Simulation summary

Q: What does r²SCAN (VASP, four layers) give for oxygen on Pd(111) at +4% strain?
A: The ΔE_ads(O, θ = 1/4 ML) is -1.73 eV, the O adsorption energy (θ = 1/4 → 1/2 ML) is -1.08 eV and the frequency of the oxygen vibration normal to the surface at 1/4 ML coverage is 415 cm^-1.